DFT results

monoclinic Cs4ThSe4 (C2/m, #12) | r2SCAN+rVV10 | band centre from the valence band top (filled shells, Se 4p) -0.93 eV
K2Pb5Cl12 (C2/m) | r2SCAN+rVV10 | band centre from the valence band top (filled shells, Cl 3p) -1.68 eV
tetragonal Pb5Te4Se (I4/mmm, #139) | r2SCAN+rVV10 | band centre from the valence band top (filled shells, Te 5p) -2.11 eV | electrons per atom (filled shells, Se 4p) 4.6 | band centre from the valence band top (filled shells, Se 4p) -2.33 eV
K2BeSnSe4 (I-4) | r2SCAN+rVV10 | band centre from the valence band top (filled shells, Se 4p) -1.86 eV
trigonal NaAgSnCl6 (P-31c, #163) | r2SCAN+rVV10 | band centre from the valence band top (filled shells, Cl 3p) -2.26 eV
In5Br4Cl (R-3m) | r2SCAN+rVV10 | band centre from the valence band top (filled shells, Cl 3p) -3.72 eV
monoclinic CsSnSbS3 (P21/m, #11) | r2SCAN+rVV10 | band centre from the valence band top (filled shells, Sb 5s) -8.39 eV | electrons per atom (filled shells, Sb 5p) 2.5 | electrons per atom (filled shells, S 3p) 4.7 | band centre from the valence band top (filled shells, S 3p) -2.31 eV
monoclinic CsPbHgBr3 (C2/m, #12) | r2SCAN+rVV10 | band centre from the valence band top (filled shells, Hg 5d) -4.93 eV | electrons per atom (filled shells, Br 4p) 5.5 | band centre from the valence band top (filled shells, Br 4p) -1.95 eV
monoclinic NaBaInTe3 (P21/m, #11) | r2SCAN+rVV10 | band centre from the valence band top (filled shells, Te 5s) -10.10 eV | electrons per atom (filled shells, Te 5p) 4.9 | band centre from the valence band top (filled shells, Te 5p) -1.48 eV
monoclinic RbBiMnSe3 (P21/m, #11) | r2SCAN+rVV10 | band centre from the valence band top (filled shells, Mn 3d) -2.50 eV | electrons per atom (filled shells, Se 4p) 4.8 | band centre from the valence band top (filled shells, Se 4p) -2.00 eV
monoclinic Li3Sc2PuTe6 (C2/m, #12) | r2SCAN+rVV10 | band centre from the valence band top (filled shells, Te 5s) -10.74 eV | electrons per atom (filled shells, Te 5p) 4.8 | band centre from the valence band top (filled shells, Te 5p) -2.35 eV
UHIBr (R3m) | r2SCAN+rVV10 | band centre from the valence band top (filled shells, I 5p) -3.66 eV | electrons per atom (filled shells, Br 4p) 5.2 | band centre from the valence band top (filled shells, Br 4p) -4.70 eV
triclinic Na2Cu2NpTe4 (P-1, #2) | r2SCAN+rVV10 | band centre from the valence band top (filled shells, Te 5s) -10.91 eV | electrons per atom (filled shells, Te 5p) 4.7 | band centre from the valence band top (filled shells, Te 5p) -2.48 eV
orthorhombic Tl2AgGeBr5 (Cmc21, #36) | r2SCAN+rVV10 | band centre from the valence band top (filled shells, Ge 4s) -6.42 eV | electrons per atom (filled shells, Ge 4p) 1.6 | electrons per atom (filled shells, Br 4p) 5.3 | band centre from the valence band top (filled shells, Br 4p) -2.31 eV
orthorhombic FrLaHgTe3 (Cmcm, #63) | r2SCAN+rVV10 | band centre from the valence band top (filled shells, Te 5s) -10.31 eV | electrons per atom (filled shells, Te 5p) 4.8 | band centre from the valence band top (filled shells, Te 5p) -1.49 eV
orthorhombic RbLiCe2Se4 (Cmcm, #63) | r2SCAN+rVV10 | band centre from the valence band top (filled shells, Se 4p) -2.64 eV